* ordered Cd0.8Hg0.2S0.8Te0.2 (Imm2, #44), biaxial ε∥ = +2%, (001) plane: TPSS calculated direct band gap 0.506 eV
* TaTiSb (P4/nmm): PBEsol lowest zone-centre optic mode frequency (negative when imaginary) 42.08 cm⁻¹
* Cd2ZnS3 (P3m1, #156): HSE06 lowest zone-centre optic mode frequency (negative when imaginary) 41.04 cm⁻¹
* BaCdCu2P2 (P-3m1, #164), cell parameters taken from BaMgCu2P2: AM05 DOS near EF (about ±0.2 eV) 0.136 states/eV per atom
* ordered GaAs0.8Sb0.2 (I-4m2, #119): PET-MAD-S 1.6 (machine-learned potential) Hill-averaged shear modulus GH 38.59 GPa, Young's modulus (Voigt–Reuss–Hill average) 95.35 GPa, single-crystal elastic constant C11 118.2 GPa, single-crystal elastic constant C12 20.31 GPa, single-crystal elastic constant C13 41.88 GPa, single-crystal elastic constant C33 95.76 GPa
* Ag2CdSiSe4 (I-42m, #121), ε_[001] = +1%, uniaxial: SevenNet-l3i5+D3(BJ) (machine-learned potential) (remark: without LO-TO splitting) highest Γ-point phonon frequency 410 cm⁻¹
* Mn2PtGe (P4/mmm), -1.2% uniaxial strain along [100]: SevenNet-0 (machine-learned potential) lowest zone-centre optic mode frequency (negative when imaginary) -68.37 cm⁻¹
* mercury telluride (Pnma, #62): HSE12s+SOC calculated energy band gap 0.73 eV [experiment: HgTe (F-43m): band gap 0.0 eV (300 K)]